At the r²SCAN+rVV10 level, LuScC3N6 in R3 (remark: doubtful: it includes the strain energy of another functional's geometry) shows an alloy formation enthalpy from the R32 parent compounds Lu2C3N6 and Sc2C3N6 of -0.028 meV per atom.